First-principles data

## monoclinic ordered Pt3Ge1.5Si0.5 in C2/m, neutral germanium on the platinum site (Ge_{Pt}) (next to 3 Ge, 5 Pt and 2 Si), 30-atom simulation cell, with respect to the elemental phases
DFT-LDA results
remark: doubtful: it includes the strain energy of another functional's geometry
E_f: 1.41 eV

## tetragonal TiV4Mo3 in P4/mmm, neutral titanium on the vanadium site (Ti_{V}), 32-atom simulation cell, with respect to the elemental phases
PET-OMAD-S (machine-learned potential) results
E_f: 0.15 eV

## orthorhombic La2Pt3IrSn4 in C222, neutral lanthanum vacancy defect (Vac_{La}), 30-atom simulation cell, with respect to the elemental phases
DFT (r2SCAN) results
E_f: 4.24 eV

## triclinic HfNb5C4 in P-1, neutral carbon vacancy defect (Vac_{C}) (next to 2 Hf and 4 Nb), 30-atom simulation cell, with respect to the elemental phases
PET-OMat-S (machine-learned potential) results
E_f: 1.51 eV

## rhombohedral Pt2PdSi4 in R-3m, neutral silicon vacancy defect (Vac_{Si}) (6-fold site), 28-atom simulation cell, with respect to the elemental phases
DFT (PBEsol) results
E_f: 1.37 eV

## Ga5NP2As2 in Imm2, neutral Ga vacancy (next to 1 As and 3 P), 30-atom cell, from the pure elements
DFT (PBEsol) results
E_f: 2.90 eV

## orthorhombic ordered Cd0.25Zn0.75Se in Pmm2, neutral zinc on the cadmium site (Zn_{Cd}), 32-atom simulation cell, with respect to the elemental phases
DFT-LDA results
remark: doubtful: it includes the strain energy of another functional's geometry
E_f: -0.14 eV

## cubic MoCr4Pt in F-43m, neutral interstitial hydrogen (H_{i}), 24-atom simulation cell, with respect to the elemental phases
AM05 results
remark: doubtful: it includes the strain energy of another functional's geometry
E_f: 0.27 eV

## BaTi2Nb2O6 in P4/mmm, neutral O vacancy (3-fold site), 33-atom cell, from the pure elements
DFT (r2SCAN) results
E_f: 5.97 eV

## hexagonal K2Mo3As3 in P-6m2, neutral arsenic on the molybdenum site (As_{Mo}) (site 1 of 2), 32-atom simulation cell, with respect to the elemental phases
DFT (PBEsol) results
E_f: 1.16 eV

## trigonal Rh3Ge2 in P-3m1, neutral germanium vacancy defect (Vac_{Ge}), in the germanium-rich limit, using a cell of 30 atoms
hybrid DFT (HSE06) results
remark: doubtful: it includes the strain energy of another functional's geometry
E_f: 3.93 eV

## KCr3O8 in P-1, neutral Cr vacancy (4-fold site), 36-atom cell, from the pure elements
hybrid DFT (HSE06) results
E_f: 9.38 eV

## trigonal V6Ge2P in P31m, neutral germanium vacancy defect (Va_{Ge}), 27-atom simulation cell, with respect to the elemental phases
hybrid DFT (HSE06) results
remark: doubtful: it includes the strain energy of another functional's geometry
E_f: 2.23 eV

## rhombohedral CoPdSi4 in R-3m, neutral cobalt vacancy defect (Vac_{Co}), 24-atom simulation cell, with respect to the elemental phases
AM05 results
remark: doubtful: it includes the strain energy of another functional's geometry
E_f: 3.09 eV

## hexagonal Ta4InC2As in P-6m2, neutral arsenic vacancy defect (Vac_{As}), 32-atom simulation cell, with respect to the elemental phases
r²SCAN-L results
remark: doubtful: it includes the strain energy of another functional's geometry
E_f: 1.90 eV

## cubic TiFe4In in F-43m, neutral iron on the titanium site (Fe_{Ti}), 24-atom simulation cell, with respect to the elemental phases
DFT (PBEsol) results
remark: doubtful
E_f: 2.00 eV

## trigonal TiNiAl2 in P3m1, neutral interstitial oxygen (O_{i}), 36-atom simulation cell, with respect to the elemental phases
r²SCAN+rVV10 results
E_f: -3.27 eV

## D019 WIr3 in P63/mmc, neutral W vacancy, 24-atom cell, Ir-rich
DFT (r2SCAN) results
E_f: 1.19 eV

## orthorhombic Sr2Zn4Ga3Ge in C222, neutral gallium on the zinc site (Ga_{Zn}) (site 3 of 3), 30-atom simulation cell, with respect to the elemental phases
PET-MAD-S 1.6 (machine-learned potential) results
E_f: -0.12 eV

## tetragonal GeNb2SiSb2 in P-4m2, neutral niobium on the antimony site (Nb_{Sb}), 24-atom simulation cell, with respect to the elemental phases
SevenNet-l3i5 (machine-learned potential) results
E_f: 1.94 eV

## rhombohedral CaTiF6 in R-3, neutral calcium vacancy defect (Vac_{Ca}), 32-atom simulation cell, with respect to the elemental phases
DFT (PBEsol) results
E_f: 14.87 eV

## tetragonal ScGeNbO6 in P42nm, neutral germanium on the niobium site (Ge_{Nb}), 36-atom simulation cell, with respect to the elemental phases
BEEF-vdW results
remark: doubtful: it includes the strain energy of another functional's geometry
E_f: 5.52 eV

## Ta6RhPt5 in Immm, neutral Rh-on-Ta antisite (next to 6 Pt, 2 Rh and 4 Ta), 36-atom cell, from the pure elements
SOGGA results
remark: doubtful: it includes the strain energy of another functional's geometry
E_f: 0.39 eV

## tetragonal Ba5Sn2Bi in I4/mcm, neutral bismuth vacancy defect (Vac_{Bi}), 32-atom simulation cell, with respect to the elemental phases
DFT (r2SCAN) results
E_f: 3.56 eV